[PET-OMat-S (machine-learned potential)] rhombohedral AlZnScO₄ (R3m): volume = 11.1 Å³ per atom
[PBE+D3(BJ)] rhombohedral IGZO (R3m), -1.5% biaxial strain in the (0001) plane: volume = 11.9 Å³ per atom
[PET-MAD-S 1.6 (machine-learned potential)] monoclinic GaSc₂N₃ (C2/m), -2% uniaxial strain along [100]: volume = 10.6 Å³ per atom
[PBEsol+D3] trigonal Zn₂MgSe₃ (P3m1): volume = 22.9 Å³ per atom